r2SCAN meta-GGA gives an O atom (bonded to 4 Zn; 2.83 Å from the defect) at interstitial H (charge -1; as H on metal; nearest metals Zn at 1.7 Å, Zn at 1.7 Å, Zn at 2.6 Å, Zn at 2.8 Å and Zn at 3.3 Å) in non-crystalline InGaZnO4 (remark: such values missed their lab check; a learned potential made the glass; usually not the lowest form at this charge; includes a lasting rearrangement of the glass) a C_Q(¹⁷O) of 2.89 MHz and an asymmetry ηQ of the quadrupole coupling tensor of 0.56.